SrSb₂F₁₀ in No. 9, antimony-121 Mössbauer spectra by r2SCAN+rVV10 → mean isomer shift against InSb 1.61 mm/s
Sc4Sb2AsS in P2/m, 121Sb Mössbauer spectrum by r²SCAN → mean isomer shift against InSb 1.36 mm/s
Na₃Eu₃GaSb₄ in No. 186, antimony-121 Mössbauer spectra by r2SCAN+rVV10 → mean isomer shift against InSb 1.13 mm/s
Cs2BaTlSb2 in Pmc21, 121Sb Mössbauer spectrum by r2SCAN+rVV10 → mean isomer shift against InSb -0.04 mm/s